Calculated properties

C$_{10}$H$_9$BrClNO$_2$ [P2$_1$, #4], at 8 GPa by HSE06+D3 → longest distance from C to its first shell of neighbours 1.486 Å, change in volume -22.18 %
C4H11NO2 [P21/c], at 3 GPa by r²SCAN+D3(BJ) → longest distance from C to its first shell of neighbours 1.522 Å, change in volume -13.55 %
uranium vanadium carbide (UVC$_2$) [Pnma, #62], +0.75% uniaxial strain along [001] by r2SCAN → longest distance from C to its first shell of neighbours 2.449 Å, mean transverse strain -0.226 %
Hf$_3$NbCN$_3$ [Amm2, #38] by r2SCAN → longest distance from C to its first shell of neighbours 2.255 Å
C$_2$H$_8$N$_2$ [P2$_1$/c, #14], at 2 GPa by HSE06+D3 → longest distance from C to its first shell of neighbours 1.093 Å, change in volume -10.65 %
Zr5NbC5 [C2/m], -0.75% uniaxial strain along [001] by r2SCAN → longest distance from C to its first shell of neighbours 2.355 Å, mean transverse strain 0.160 %
C$_{28}$H$_{14}$O$_6$ [P2$_1$/c, #14], at 2 GPa by r²SCAN+D3(BJ) → longest distance from C to its first shell of neighbours 1.461 Å, change in volume -9.614 %
C$_{10}$H$_7$Sb$_3$ [P$\bar{1}$, #2], at 3 GPa by rVV10 → longest distance from C to its first shell of neighbours 1.434 Å, change in volume -15.81 %
C18H8N4O2 [C2/m], at 0.5 GPa by HSE06+D3 → longest distance from C to its first shell of neighbours 1.479 Å, change in volume -3.045 %
Sr$_2$SiCN$_4$ [C2/m, #12], -2.4% biaxial strain in the (001) plane by PBEsol → longest distance from C to its first shell of neighbours 1.240 Å, strain normal to the (001) plane 6.056 %
SnGeSi$_7$C$_3$ [Cm, #8], -1.5% biaxial strain in the (001) plane by r2SCAN → longest distance from C to its first shell of neighbours 2.106 Å, strain normal to the (001) plane 1.079 %
Sc$_4$CSeS$_2$ [P$\bar{1}$, #2], +2.4% biaxial strain in the (001) plane by r2SCAN → longest distance from C to its first shell of neighbours 2.435 Å, strain normal to the (001) plane -1.539 %
C$_6$H$_4$ClNO$_2$ [P$\bar{1}$, #2] by HSE06+D3 → longest distance from C to its first shell of neighbours 1.474 Å
terbium platinum carbide (TbPtC$_2$) [Amm2, #38], -1% uniaxial strain along [100] by PBEsol → longest distance from C to its first shell of neighbours 1.374 Å, mean transverse strain 0.105 %
C$_{12}$H$_{16}$NiO$_2$S$_8$ [P$\bar{1}$, #2], at 2 GPa by r²SCAN+D3(BJ) → longest distance from C to its first shell of neighbours 1.390 Å, change in volume -10.76 %
Si$_2$C$_3$ [C2/m, #12], +2% uniaxial strain along [100] by r2SCAN → longest distance from C to its first shell of neighbours 1.944 Å, mean transverse strain -0.269 %
vanadium titanium carbide (VTi$_5$C$_6$) [C2/m, #12], -0.75% biaxial strain in the (100) plane by r2SCAN → longest distance from C to its first shell of neighbours 2.170 Å, strain normal to the (100) plane 0.383 %
Ti$_6$C$_3$S$_2$ [C2/m, #12], +2% biaxial strain in the (100) plane by r2SCAN → longest distance from C to its first shell of neighbours 2.185 Å, strain normal to the (100) plane -1.367 %
C$_4$H$_8$N$_{10}$O$_8$ [P$\bar{1}$, #2], -1.6% biaxial strain in the (010) plane by r²SCAN+D3(BJ) → longest distance from C to its first shell of neighbours 1.444 Å, strain normal to the (010) plane 1.406 %
C$_6$H$_4$BCl$_3$N$_2$Se [C2/m, #12], at 4.5 GPa by r²SCAN+D3(BJ) → longest distance from C to its first shell of neighbours 1.435 Å, change in volume -17.34 %
C28H24N2O4S4 [P-1], at 0.5 GPa by r²SCAN+D3(BJ) → longest distance from C to its first shell of neighbours 1.482 Å, change in volume -3.476 %
tungsten molybdenum chromium carbide (W$_2$Mo$_2$CrC$_5$) [Amm2, #38], -4.5% biaxial strain in the (001) plane by r2SCAN → longest distance from C to its first shell of neighbours 2.175 Å, strain normal to the (001) plane 2.913 %
C$_8$H$_{22}$N$_2$O$_{20}$ [P$\bar{1}$, #2], at 1.5 GPa by rVV10 (remark: doubtful: the cell's symmetry or starting geometry may have kept it from a lower structure) → longest distance from C to its first shell of neighbours 1.294 Å, change in volume -8.698 %
Si$_2$CGe [Pmc2$_1$, #26] by r2SCAN → longest distance from C to its first shell of neighbours 1.994 Å
C$_2$H$_6$Se$_6$ [P2$_1$/c, #14], -0.5% uniaxial strain along [010] by HSE06+D3 → longest distance from C to its first shell of neighbours 1.461 Å, mean transverse strain 0.280 %
C$_{14}$H$_{16}$Cl$_2$N$_2$O$_6$ [P$\bar{1}$, #2], -2.4% biaxial strain in the (100) plane by r²SCAN+D3(BJ) → longest distance from C to its first shell of neighbours 1.516 Å
C$_4$H$_{10}$N$_2$O$_4$ [P2$_1$2$_1$2$_1$, #19], at 4 GPa by r²SCAN+D3(BJ) → longest distance from C to its first shell of neighbours 1.319 Å, change in volume -10.29 %
calcium carbide (CaC$_2$) [P$\bar{1}$, #2] by PBEsol → longest distance from C to its first shell of neighbours 1.260 Å
C$_6$H$_8$I$_4$Hg$_2$N$_2$ [P$\bar{1}$, #2], at 4 GPa by r²SCAN+D3(BJ) → longest distance from C to its first shell of neighbours 1.474 Å, change in volume -18.08 %
C28H22O2S4 [P21/c], at 4 GPa by r²SCAN+D3(BJ) → longest distance from C to its first shell of neighbours 1.432 Å, change in volume -15.98 %
C$_6$H$_4$S$_4$ [P$\bar{1}$, #2], at 1 GPa by r²SCAN+D3(BJ) → longest distance from C to its first shell of neighbours 1.352 Å, change in volume -6.655 %
C$_8$H$_6$N$_2$S$_6$ [P2$_1$/c, #14] by r²SCAN+D3(BJ) → longest distance from C to its first shell of neighbours 1.449 Å